Calculated properties

r²SCAN run on PbTiN2 (space group P4/nmm, #129), ε_biax = -3.6% in the (100) plane, all other strains zero finished: mean distance to the closest neighbouring atom = 2.005 Å, minimum first-shell coordination distance d_min of Pb = 2.316 Å, longest Pb bond length in the first coordination shell = 2.316 Å